Calculated properties

vitreous GeS2, reaction S-S + H2 → S-H + H-S of one molecule with one S-S bond, mean from a sample of 2 typical bonds | r²SCAN on r²SCAN+rVV10 geometries (remark: the same calculation in r2SCAN+rVV10 missed its lab check on reaction energies; a learned potential made the glass; many such bonds gave no path; at some sites it includes a lasting rearrangement of the glass) | net reaction energy E_rxn (reference: molecule in vacuum and empty glass matrix, negative values favorable): -0.75 eV
hydroxyl-covered monoclinic HfO2(-111) with OH densities of 2.3 nm⁻² (terminal) and 2.3 nm⁻² (bridging), Hf atom (in C9H23HfN3; bonded to 3 N, and to 2 O of the surface) of the adsorbed product of the step O-Hf(NEtMe)3* + O → O-Hf(NEtMe)2(NMeCHMe)* + OH (earlier: Hf(NEtMe)4 binds at O-H and loses NEtMe as HNEtMe), coverage 0.76 × 10¹⁴ cm⁻² | r²SCAN on r²SCAN+rVV10 geometries (remark: the product may have lower forms) | Bader effective charge of hafnium in the ground state: 2.39 e | q_Bader(Hf) with the core hole (hole charge included): 2.33 e | on-site spin magnetic moment μ_s of Hf (ground state, no core hole): 0.14 μB | spin magnetic moment localised on the hafnium site with the core-level vacancy present: 0.54 μB | adsorbate's uptake of Bader electrons in response to core ionisation (overstates the charge transfer): 0.34